Computed values

With r²SCAN+rVV10, we obtain for the reaction Zr(NMe2)4 → C8H23N4Zr* + H* (by C-H scission; Zr(NMe2)4 = tetrakis(dimethylamido)zirconium) at a full inhibitor layer of acetylacetone (enol) (bound by Hacac → C5H7O2* + ½ H2; 2.7 per nm²) on clean W(110) (lateral cell area: 1.48 nm²) (remark: an unconfirmed saddle) a Bader partial charge on the reacting W atom in the transition-state structure of 0.20 e, a Bader partial charge on the reacting C atom in the transition-state structure of 0.59 e and a Bader partial charge on the reacting H atom in the transition-state structure of -0.33 e.